First-principles data

Compound & Space group & Case & Method & Remark & Result \\
\hline
Mn2Fe2Co3 & I4/mmm & - & DFT (PBEsol) & - & DOS within ~0.2 eV of E$_{F}$ 1.291 states/eV per atom; DOS spin polarization near E$_{F}$ -6.31 %; Voigt–Reuss–Hill shear modulus 93.88 GPa; aggregate Young's modulus Y (VRH) 247.3 GPa; C11 290.9 GPa; C12 178.8 GPa \\
LaFe2Si & - & (11-20) film, about 8 Å thick (on the ordered crystal's own axes), with Ni for the outermost Fe & HSE06 hybrid DFT & - & DOS within ~0.2 eV of E$_{F}$ 0.330 states/eV per atom; DOS spin polarization near E$_{F}$ -9.23 %; largest atomic spin magnetic moment 2.729 Bohr magnetons \\
(001)-oriented AlNi$_{6}$Ti$_{5}$ surface & Immm & 12.0 Å film & DFT (PBEsol) & - & DOS within ~0.2 eV of E$_{F}$ 1.184 states/eV per atom \\
(10$\bar{1}$0)-oriented AuPd$_{2}$Te$_{6}$ surface & P$\bar{3}$1m & 12.3 Å film & HSE06 hybrid DFT & - & DOS within ~0.2 eV of E$_{F}$ 0.394 states/eV per atom \\
Ag$_{3}$Mg & - & (0001)-cut slab, about 7 Å thick, with Zn for the outermost Ag & HISS & doubtful & DOS within ~0.2 eV of E$_{F}$ 0.367 states/eV per atom \\
(001)-oriented TaSc$_{8}$ surface & I4/mmm & 9.0 Å film & HSE03 & - & DOS within ~0.2 eV of E$_{F}$ 1.148 states/eV per atom \\
V3Zn3Al & P63/m & (0001) surface, 10.9 Å film & BLYP & - & DOS within ~0.2 eV of E$_{F}$ 0.798 states/eV per atom \\
(10$\bar{1}$0)-oriented Zn$_{3}$RhCa$_{2}$ surface & P6$_{3}$/mmc & 13.8 Å film & DFT-LDA & - & DOS within ~0.2 eV of E$_{F}$ 0.558 states/eV per atom \\